Calculated properties

Calculations on Ca2Pd2Au3 (C2/m, No. 12) with DFT (PBEsol) yield a formation energy per atom of -0.6 eV atom⁻¹.
Calculations on Sc3FeGa3Sn2 (P-62m, No. 189) with r2SCAN meta-GGA yield a formation energy per atom of -0.5 eV atom⁻¹.
Calculations on ScPt3Ga3 (R-3, No. 148) with r2SCAN meta-GGA yield a formation energy per atom of -0.9 eV atom⁻¹.
With r2SCAN meta-GGA, we obtain for Sc4Pd2Ag (R-3m, No. 166) a formation energy per atom of -0.6 eV atom⁻¹.
Calculations on SrAuGa2Sn (Imm2, No. 44) with DFT (PBEsol) yield a formation energy per atom of -0.5 eV atom⁻¹.
Calculations on Sc2Al3Si2 (C2/m, No. 12) with r2SCAN+SOC (remark: doubtful: it includes the strain energy of another functional's geometry) yield a formation energy per atom of -0.6 eV atom⁻¹.
With BEEF-vdW, we obtain for TaTi2NbAl4 (I4/mmm, No. 139) (remark: doubtful: it includes the strain energy of another functional's geometry) a formation energy per atom of -0.3 eV atom⁻¹.
Calculations on Zr5C2N3 (I4/mmm) with HSE06 hybrid DFT (remark: doubtful: it includes the strain energy of another functional's geometry) yield a formation energy per atom of -1.5 eV atom⁻¹.
With r2SCAN-L, we obtain for NiBiTe (P3m1, No. 156) (remark: doubtful: it includes the strain energy of another functional's geometry) a formation energy per atom of -0.2 eV atom⁻¹.
With r2SCAN meta-GGA, we obtain for In4Al2B2Sb5As3 (Imm2) a formation energy per atom of 0.0 eV atom⁻¹.
With DFT (PBEsol), we obtain for LaRhGa4SiGe (P4mm, No. 99) a formation energy per atom of -0.5 eV atom⁻¹.
Calculations on NbMoHfTiO8 (P2) with LAK (remark: doubtful: it includes the strain energy of another functional's geometry) yield a formation energy per atom of -3.0 eV atom⁻¹.
With DFT-LDA, we obtain for Na4CdAs2 (R-3m, No. 166) (remark: doubtful: it includes the strain energy of another functional's geometry) a formation energy per atom of -0.4 eV atom⁻¹.
With r2SCAN+D3(BJ), we obtain for Ba3MgGe2 (Ibam, No. 72) a formation energy per atom of -0.6 eV atom⁻¹.
With rVV10, we obtain for a 2D form of PdNb2Te6 (C2/m, No. 12) (1 layer) a formation energy per atom of -0.2 eV atom⁻¹.
Calculations on Ag2HgSiSe2Te2 (Aem2) with DFT (PBEsol) yield a formation energy per atom of -0.1 eV atom⁻¹.
With HSE06 hybrid DFT, we obtain for Ba2TiMnSe6 (P-3m1) (remark: not the ground state; doubtful: it includes the strain energy of another functional's geometry) a formation energy per atom of -1.4 eV atom⁻¹.
Calculations on Rb2In3 (I4/mmm, No. 139) with MACE-MPA-0 (machine-learned potential) yield a formation energy per atom of -0.1 eV atom⁻¹.
Calculations on Co5Ga (C2/m, No. 12) with r2SCAN meta-GGA yield a formation energy per atom of 0.0 eV atom⁻¹.
With PET-OMat-S (machine-learned potential), we obtain for Cd2HgSSeTe (C2) a formation energy per atom of -0.4 eV atom⁻¹.
Calculations on Sr2BiSbV2O10 (P1, No. 1) with DFT (PBEsol) yield a formation energy per atom of -2.4 eV atom⁻¹.
With MACE-MPA-0+D3(BJ) (machine-learned potential), we obtain for Sn4PtS9Se (Cm, No. 8) a formation energy per atom of -0.5 eV atom⁻¹.
Calculations on Hf2Ni3 (Cmce) with r2SCAN meta-GGA yield a formation energy per atom of -0.4 eV atom⁻¹.
Calculations on SnCdHg2Se4 (I-42m) with HSE06 hybrid DFT yield a formation energy per atom of -0.3 eV atom⁻¹.